DFT results

formula; space group; case; theory; defect formation enthalpy ΔH_f [eV]
La6IrO12; R-3; neutral La interstitial, 38-atom cell, from the pure elements; MACE-MPA-0+D3(BJ) (machine-learned potential); -4.33